[r2SCAN+rVV10] Ba2ZnBiP [P21/m, monoclinic], temperature: 300 K: phonon frequency below which 50% of the heat is carried = 30 cm-1, phonon frequency below which 90% of the heat is carried = 80 cm-1